Calculated properties

- LiAgS (space group F-43m): DFT (PBEsol) average volume per atom 17.1 Å³/atom
- CoWF6 (space group R-3): DFT (PBEsol) (remark: doubtful) a-axis lattice constant 5.219 angstrom